Computed values

With vdW-DF2, we obtain for Cu1 Ta2 W2 [I4/mmm] (remark: without LO-TO splitting) a highest optical phonon frequency at Γ of 183 cm^-1.
With PET-MAD-S 1.6 (machine-learned potential), we obtain for In1 N1 Zn2 [P6_3/mmc] (remark: without LO-TO splitting) a highest optical phonon frequency at Γ of 381 cm^-1.